DFT results

Within PBE, Zn₃As₂ (space group Ia3̄) (under biaxial strain of +2% in the (001) plane) is found to have a strain energy per atom of 3.504 meV per atom and a mean biaxial stress (tension positive) of 1.373 GPa. fluorite-type BiO₂ was studied in r2SCAN+rVV10, where its ΔEf equals -1.07 eV per atom. Within PBE0@PBE, an atomically thin sheet of ordered ZrS₀.₅Se₁.₅ is found to have an ionization energy of 6.53 eV. Within PBEsol, Cs₂Cu₂Cl₃Br₃ (space group Cm) (uniaxial strain ε = +0.8% along [010]) is found to have an atomic volume of 28.2 Å³/atom. Within PET-OMat-S (machine-learned potential), Hf₂WVO₈ (space group Cmmm) (remark: without LO-TO splitting) is found to have a highest-frequency Γ mode without LO–TO splitting of 772 cm⁻¹. Within r²SCAN, Ag₃YBr₆ (space group Fm3̄m) (constrained to the Na₃YBr₆ lattice) is found to have a harmonic mean of the directional hole effective masses of 0.691 m_e. Within PBEsol, MoCr₃ (space group Cmmm) (uniaxial strain ε = +2% along [010]) is found to have an atomic volume of 12.4 Å³/atom. WMoS₃Se (space group P3m1) (-4.5% biaxial (0001) strain at constant perpendicular cell length) was studied in GFN1-xTB (tight binding) (remark: doubtful: it relaxed to a cell whose proportions differ from the given one's by over 8%), where its strain energy per atom equals 50.62 meV per atom and its mean biaxial stress (tension positive) equals -11.18 GPa. Mo3Fe3GaGe (space group Pm) (on the lattice of Mo3Fe3SnGe) was studied in r²SCAN, where its computed VBM–CBM gap equals 0.00 eV. Cr₃TlB₄ (space group Pmmm) was studied in r²SCAN, where its computed VBM–CBM gap equals 0.00 eV. Within r²SCAN, ordered Si₀.₅Ge₀.₂₅Sn₀.₂₅ (space group R3m) (uniaxial strain ε = -1.5% along [112̄0]) is found to have an atomic volume of 23.9 Å³/atom. Within revTPSS, SnSi₂O₆ (space group C2) is found to have an electron effective mass of 0.58 m_e. Within PBEsol, Co₃Cu₄Pt (space group P3m1) (under biaxial strain of +2.4% in the (0001) plane) is found to have an atomic volume of 12.0 Å³/atom. Within PET-MAD-S 1.6 (machine-learned potential), Cs₂AuAsCl₆ (space group P4/mmm) is found to have a ΔEf of -1.29 eV per atom. Within rev-vdW-DF2, MnPSe₃ (space group R3̄) (shear strain of +1.5% between the [112̄0] and [11̄00] directions) is found to have a mean nearest-neighbour distance of 2.316 Å, a distance from phosphorus to the closest atom in its first coordination shell of 2.223 Å and a distance from phosphorus to the furthest atom in its first coordination sphere of 2.236 Å. Within r²SCAN, Sr₂TiRuO₆ (space group P4/mmm) (under biaxial strain of -2.4% in the (100) plane) is found to have a computed VBM–CBM gap of 0.00 eV. Within SevenNet-l3i5 (machine-learned potential), CuInC₂O₆ (space group R3̄) (under biaxial strain of +0.75% in the (0001) plane) is found to have an atomic volume of 10.8 Å³/atom. FePt2 (space group I4/mmm) (on the lattice of FeNi2) was studied in PBE, where its magnetic moment per atom equals 0.84 Bohr magnetons per atom. TiWCu2 (space group Pmm2) was studied in PBE, where its atomic volume equals 14.4 Å³/atom. 8H-ZnS (space group P6₃mc) (under biaxial strain of -0.5% in the (101̄0) plane) was studied in Stillinger-Weber (force field), where its strain energy per atom equals 0.321 meV per atom and its mean biaxial stress (tension positive) equals -0.521 GPa. GaAl₅Sb₆ (space group P3m1) was studied in r²SCAN, where its harmonic mean of the directional hole effective masses equals 0.169 m_e. ordered Ge₀.₃₁₂₅Si₀.₆₈₇₅ (space group Pm) (under biaxial strain of -1% in the (001) plane) was studied in PBEsol, where its strain energy per atom equals 2.673 meV per atom and its mean biaxial stress (tension positive) equals -2.076 GPa. ordered HgSe₀.₅Te₀.₅ (space group P3m1) was studied in PBE, where its atomic volume equals 34.2 Å³/atom. Within r²SCAN, ordered Al₀.₅Ga₀.₅N (space group R3̄m) (remark: without LO-TO splitting) is found to have a highest-frequency Γ mode without LO–TO splitting of 715 cm⁻¹.